Q: What does DFT-HSE06 give for HgCd5S2Te4 [P3m1, no. 156]?
A: The theoretical widest gap near the Fermi level is 0.745 eV and the theoretical gap between filled and empty levels is 0.745 eV.

Q: What does MS0 give for a neutral O vacancy (site 8 of 8) in Sc3Cd2InO8 [Cm] (28-atom cell, from the pure elements) (remark: doubtful: it includes the strain energy of another functional's geometry)?
A: The formation energy is 2.72 eV.

Q: What does DFT-PBEsol give for Ta3Nb5 [P4/mmm]?
A: The lowest optical phonon at the zone centre (negative if imaginary) is 27.72 cm⁻¹.

Task: estimate the r²SCAN+D3(BJ) result for Pb replacing In (Pb_{In}) in Ga7InSe6S2 [P3m1, no. 156] (1/4 substitution) (remark: doubtful: the moment doesn't fit the electron count, so bands are partly filled on this k-mesh).
Answer: theoretical widest gap near the Fermi level 0.382 eV and theoretical gap between filled and empty levels 0.000 eV

Task: estimate the DFT-r2SCAN result for Mn4YBaP4 [P4/mmm, no. 123].
Answer: density of states within about 0.4 eV of the Fermi level 0.441 states/eV per atom, spin polarisation near the Fermi level 5.22 % and largest spin moment on one atom 2.170 μB

Q: What does rev-vdW-DF2 give for the IrAsTe(010) surface [Pca21, no. 29] (6.2 Å thin film)?
A: The electron affinity is 4.52 eV.

Task: estimate the DFT-HSE06 result for the (10-10) surface of Ta2AlC MAX phase [P63/mmc] (13.3 Å film) (remark: doubtful: it includes the strain energy of another functional's geometry).
Answer: surface energy 3.28 J/m²

Q: What does DFT-PBEsol give for Sc replacing Ta (Sc_{Ta}) in PdTa [P4/nmm, no. 129] (1/16 substitution)?
A: The substitution energy is -0.78 eV.

Q: What does BEEF-vdW give for Pb replacing Zr (Pb_{Zr}) in Zr3O [P6322, no. 182] (1/18 substitution)?
A: The density of states within about 0.4 eV of the Fermi level is 0.702 states/eV per atom.

Q: What does DFT-HSE06 give for Rb replacing Cs (Rb_{Cs}) in ZnCs2Po2 [C2/c, no. 15] (1/12 substitution)?
A: The theoretical widest gap near the Fermi level is 2.030 eV and the theoretical gap between filled and empty levels is 2.030 eV.

Q: What does DFT-r2SCAN give for Mn substituting for Cu in MgCuSb [Pnma] (1 in 8)?
A: The lattice constant a is 7.354 Å, the lattice constant b is 4.272 Å, the lattice constant c is 7.554 Å, the mean distance from the doped site to its 9 nearest neighbours is 2.841 Å and the change in volume per atom is 1.292 %.

Q: What does DFT-PBEsol give for Ni2KTe2 [Fmmm, no. 69]?
A: The density of states within about 0.4 eV of the Fermi level is 0.973 states/eV per atom.

Task: estimate the HISS result for SbS2 [C2/m, no. 12].
Answer: theoretical band gap 2.10 eV

Q: What does r²SCAN+rVV10 give for In substituting for Bi in Ti6ZnBi [Pm-3] (1 in 4)?
A: The substitution energy is -0.10 eV.

Q: What does DFT-HSE06 give for Mg4Se3S [R3m, no. 160]?
A: The density is 2.393 g/cm³, the mean distance to the nearest neighbour is 2.470 Å, the lattice constant a is 11.40 Å, the lattice constant c is 6.776 Å, the mean distance from Se to its 4 nearest neighbours is 2.573 Å and the mean distance from S to its 4 nearest neighbours is 2.459 Å.

Task: estimate the DFT-r2SCAN result for a neutral H interstitial in Hf3PdNiAuAl3 [P3] (27-atom cell).
Answer: density of states within about 0.4 eV of the Fermi level 0.438 states/eV per atom

Q: What does DFT-r2SCAN give for WV2B6 [P6/mmm, no. 191]?
A: The lattice constant a is 5.228 Å and the lattice constant c is 3.092 Å.

Q: What does DFT-r2SCAN give for a neutral O interstitial defect (O_{i}) in Ga5N4As [R3m, no. 160] (calculated in a cell of 30 atoms)?
A: The largest shift of a host atom is 1.217 Å.

Q: What does DFT-PBEsol give for a neutral Zr-on-Pt antisite in Zr2PtPdCu2In2 [P-4m2] (32-atom cell, from the pure elements)?
A: The formation energy is 3.17 eV.

Task: estimate the r²SCAN+rVV10 result for Hg replacing Cd (Hg_{Cd}) (next to 4 Te) in Cd2Mg2SeTe3 [R3m, no. 160] (1/8 substitution) (remark: doubtful: it includes the strain energy of another functional's geometry).
Answer: substitution energy 0.76 eV

Task: estimate the DFT-r2SCAN result for a neutral Mn-on-Zr antisite in MnV2ZrO6 [R3] (40-atom cell, from the pure elements).
Answer: formation energy 3.99 eV

Q: What does PBEsol+DMFT give for the MnCu4Se4(001) surface [I-42m, no. 121] (11.1 Å thin film)?
A: The largest lasting moment of a d shell in the paramagnet is 3.753 μB and the largest instantaneous moment of a d shell is 3.897 μB.

Task: estimate the PET-OMat-S (machine-learned potential) result for the CoNb(001) surface [Pnma, no. 62] (7.5 Å thin film).
Answer: surface energy 2.17 J/m²

Task: estimate the SOGGA result for neutral Ga on the Zn site (Ga_{Zn}) in GaZnTi [P-6m2, no. 187] (36-atom cell, chemical potentials of the pure elements) (remark: doubtful: it includes the strain energy of another functional's geometry).
Answer: formation energy -0.25 eV